With DFT-HSE06, we obtain for a Ga atom (bonded to 4 O at 1.85 to 1.93 Å; 2.3 Å from the defect's centre; 1.1 Å into the amorphous InGa3Zn2O8 from the interface) at an O vacancy with added 2 H (charge +4; 0.4 Å into the amorphous Al2O3 from the interface) in a stack of amorphous Al$_{2}$O$_{3}$ on an amorphous InGa$_{3}$Zn$_{2}$O$_{8}$ substrate (remark: one small model of the interface; includes a wider rearrangement of the stack; an unsure alignment; the passivant doesn't stay bonded at the defect) a net charge on Ga from ground-state IAO population analysis of 1.12 e.
With DFT-HSE06, we obtain for a Ga atom (bonded to 1 H at 1.67 Å and 3 N at 1.92 to 1.93 Å; bonded to the added H; 0.9 Å into the GaN from the interface at the Ga face (0001) of GaN) at an N vacancy with added H (charge 0; 0.9 Å into the GaN from the interface at the Ga face (0001) of GaN) in a stack of coherently strained Al$_{0.25}$Ga$_{0.75}$N on GaN(0001) (remark: one small model of the interface; the alloy is an ordered stand-in) a net charge on Ga from ground-state IAO population analysis of 0.79 e.
With DFT-HSE06, we obtain for a Ga atom (bonded to 3 N at 1.85 to 1.88 Å; 2.4 Å from the defect's centre; 4.6 Å into the GaN from the interface) (the higher in binding energy of 2 such) at an N vacancy (charge +3; 3.4 Å into the GaN from the interface) in a stack of SiO2 on GaN(1-100) (remark: one small model of the interface) a net charge on Ga from ground-state IAO population analysis of 0.89 e.
Calculations on a Ga atom (bonded to 1 H at 1.60 Å and 3 O at 1.81 to 1.88 Å; bonded to the added H; 0.6 Å into the β-Ga2O3 from the interface) at interstitial H (charge -1; 1.1 Å into the β-Ga2O3 from the interface) in a stack of non-crystalline SiO$_{2}$ on the ($\bar{2}$01) plane of beta-phase Ga$_{2}$O$_{3}$ with DFT-HSE06 (remark: one small model of the interface; includes a wider rearrangement of the stack; a lower structure may be missing) yield a net charge on Ga from ground-state IAO population analysis of 0.98 e.